{"compound": "Ca₂Co₃Pt", "space_group": "R3̄m", "method": "r²SCAN", "magnetic moment per atom [μ_B/atom]": 0.74}
{"compound": "C₂Pb₅Si", "space_group": "R3m", "method": "PBEsol", "remark": "without LO-TO splitting", "highest optical phonon frequency at Γ [1/cm]": 500}
{"compound": "θ-TaN", "space_group": "P-6m2", "system": "-0.75% biaxial strain in the (10-10) plane", "method": "r²SCAN", "remark": "without LO-TO splitting", "highest optical phonon frequency at Γ [1/cm]": 566}
{"compound": "Mg₂SrY", "space_group": "P4/mmm", "method": "MACE-MPA-0 (machine-learned potential)", "remark": "without LO-TO splitting", "highest optical phonon frequency at Γ [1/cm]": 184}
{"compound": "AsAuBa₂", "space_group": "R3̄m", "method": "HSE06", "computed lowest direct bandgap [eV]": 1.111}
{"compound": "AsCdInS", "space_group": "R3m", "method": "HSE06", "remark": "without LO-TO splitting", "highest optical phonon frequency at Γ [1/cm]": 275}
{"compound": "dimanganese phosphide", "space_group": "I4/mcm", "method": "HSE06", "remark": "without LO-TO splitting", "highest optical phonon frequency at Γ [1/cm]": 518}
{"compound": "ilmenite-type zinc metagermanate", "method": "HSE06", "mean atomic volume [Å3/atom]": 9.9}
{"compound": "Nb₂Pt", "space_group": "I4/mcm", "system": "(001) plane strained biaxially by +0.8%", "method": "WC", "computed band gap [eV]": 0.00, "expt.": "unstrained Nb2Pt (P42/mnm): band gap 0 eV (a metal, no gap)"}
{"compound": "Cu3Au-type Pt₃Sn", "method": "SCAN", "density of states within about 0.2 eV of the Fermi energy [states/eV per atom]": 0.293, "mean Fermi velocity ⟨vF⟩ [10⁵ m/s]": 3.454}
{"compound": "CoB2", "space_group": "P63/mmc", "method": "HSE06", "lowest q = 0 optical phonon frequency ν_opt (minus sign if imaginary) [1/cm]": 262.5}
{"compound": "Ag₂RuZr", "space_group": "I4/mmm", "method": "r²SCAN", "ρλ figure of merit for basal-plane transport [10⁻¹⁶ Ω m²]": 26.69, "ρλ along the c-axis [10⁻¹⁶ Ω m²]": 15.64}